Computed values

Compound; Symmetry; Functional; Softest optical mode frequency at q = 0 (negative if unstable) [cm^-1]
LiNbOsPb; F-43m; rev-vdW-DF2; 145.9